{"formula": "monoclinic HfO₂", "sg": "P2₁/c, monoclinic", "case": "pair made of an oxygen vacancy and indium incorporated on the hafnium sublattice, oxygen site having 3 hafnium neighbours, mean distance 2.08 Å, excess of spin-up over spin-down worth 1 μB at charge 0 and 0 μB at charge -1", "xc": "DD-r²SCAN", "remark": "one charge is never the lowest (negative U); one vibration describes it poorly; such values missed their lab check", "dimensionless Huang–Rhys coupling constant S for the defect relaxing in charge state 0 from its charge -1 geometry": 73, "effective vibrational energy ħΩ of the charge 0 state along the 0/-1 configuration coordinate [meV]": 18, "dimensionless Huang–Rhys coupling constant S for the defect relaxing in charge state -1 from its charge 0 geometry": 74, "effective vibrational energy ħΩ of the charge -1 state along the 0/-1 configuration coordinate [meV]": 18, "free-to-bound emission linewidth at 0 K (electron capture in charge state 0) [eV]": 0.44}
{"formula": "alpha-quartz SiO2", "sg": "P3221", "case": "vacancy of Si, net spin 1 μB at charge -1 and 0 μB at charge -2, in a metastable form at charge -2", "xc": "DD-r²SCAN", "remark": "one charge is never the lowest (negative U); one vibration describes it poorly; such values missed their lab check", "dimensionless Huang–Rhys coupling constant S for the defect relaxing in charge state -1 from its charge -2 geometry": 55, "effective vibrational energy ħΩ of the charge -1 state along the -1/-2 configuration coordinate [meV]": 23, "dimensionless Huang–Rhys coupling constant S for the defect relaxing in charge state -2 from its charge -1 geometry": 51, "effective vibrational energy ħΩ of the charge -2 state along the -1/-2 configuration coordinate [meV]": 23, "free-to-bound emission linewidth at 0 K (electron capture in charge state -1) [eV]": 0.50, "FWHM at 0 K of the luminescence from hole capture by a centre of charge -2 [eV]": 0.49}
{"formula": "InGaZnO4", "sg": "P2/m", "case": "interstitial O, with its cations ordered, net spin 0 μB at charge +2 and 1 μB at charge +1", "xc": "DD-r²SCAN", "remark": "one vibration describes it poorly; from an extrapolated curve; such values missed their lab check", "dimensionless Huang–Rhys coupling constant S for the defect relaxing in charge state +2 from its charge +1 geometry": 55, "dimensionless Huang–Rhys coupling constant S for the defect relaxing in charge state +1 from its charge +2 geometry": 150}
{"formula": "beta-Si₃N₄", "sg": "P6₃/m, hexagonal", "case": "tantalum incorporated on the silicon sublattice, spin-polarized, total moment 1 μB at charge state -2 and 0 μB at charge state -3", "xc": "HSE06", "remark": "one vibration describes it poorly; such values missed their lab check", "dimensionless Huang–Rhys coupling constant S for the defect relaxing in charge state -2 from its charge -3 geometry": 32, "effective vibrational energy ħΩ of the charge -2 state along the -2/-3 configuration coordinate [meV]": 47, "dimensionless Huang–Rhys coupling constant S for the defect relaxing in charge state -3 from its charge -2 geometry": 30, "effective vibrational energy ħΩ of the charge -3 state along the -2/-3 configuration coordinate [meV]": 40, "FWHM at 0 K of the luminescence from hole capture by a centre of charge -3 [eV]": 0.43}
{"formula": "cubic GaAs", "case": "nickel interstitial, μ_tot(q = +1) = 1 μB, μ_tot(q = 0) = 0 μB, q = 0 in a metastable atomic configuration", "xc": "HSE06", "remark": "one vibration describes it poorly; such values missed their lab check", "dimensionless Huang–Rhys coupling constant S for the defect relaxing in charge state +1 from its charge 0 geometry": 18, "effective vibrational energy ħΩ of the charge +1 state along the +1/0 configuration coordinate [meV]": 12, "dimensionless Huang–Rhys coupling constant S for the defect relaxing in charge state 0 from its charge +1 geometry": 66, "effective vibrational energy ħΩ of the charge 0 state along the +1/0 configuration coordinate [meV]": 9}
{"formula": "bixbyite In₂O₃", "sg": "Ia3̄, cubic", "case": "phosphorus incorporated on the oxygen sublattice, spin-polarized, total moment 1 μB at charge state +4 and 0 μB at charge state +3", "xc": "DD-r²SCAN", "remark": "it has rearranged away from the named sites; one charge is never the lowest (negative U); one vibration describes it poorly; such values missed their lab check", "dimensionless Huang–Rhys coupling constant S for the defect relaxing in charge state +4 from its charge +3 geometry": 50, "effective vibrational energy ħΩ of the charge +4 state along the +4/+3 configuration coordinate [meV]": 20, "dimensionless Huang–Rhys coupling constant S for the defect relaxing in charge state +3 from its charge +4 geometry": 47, "effective vibrational energy ħΩ of the charge +3 state along the +4/+3 configuration coordinate [meV]": 15, "free-to-bound emission linewidth at 0 K (electron capture in charge state +4) [eV]": 0.31}
{"formula": "diamond cubic Si", "sg": "Fd-3m", "case": "interstitial Be, net spin 0 μB at charge +2 and 1 μB at charge +1", "xc": "HISS", "remark": "one vibration describes it poorly; such values missed their lab check", "dimensionless Huang–Rhys coupling constant S for the defect relaxing in charge state +2 from its charge +1 geometry": 3.1, "effective vibrational energy ħΩ of the charge +2 state along the +2/+1 configuration coordinate [meV]": 26, "dimensionless Huang–Rhys coupling constant S for the defect relaxing in charge state +1 from its charge +2 geometry": 3.8, "effective vibrational energy ħΩ of the charge +1 state along the +2/+1 configuration coordinate [meV]": 22, "FWHM at 0 K of the luminescence from hole capture by a centre of charge +1 [eV]": 0.02}
{"formula": "β-Ga₂O₃", "case": "carbon interstitial, μ_tot(q = 0) = 0 μB, μ_tot(q = -1) = 1 μB, q = 0 in a metastable atomic configuration", "xc": "DD-r²SCAN", "remark": "a lower electronic state was found; one vibration describes it poorly; such values missed their lab check", "dimensionless Huang–Rhys coupling constant S for the defect relaxing in charge state 0 from its charge -1 geometry": 35, "effective vibrational energy ħΩ of the charge 0 state along the 0/-1 configuration coordinate [meV]": 51, "effective vibrational energy ħΩ of the charge -1 state along the 0/-1 configuration coordinate [meV]": 61}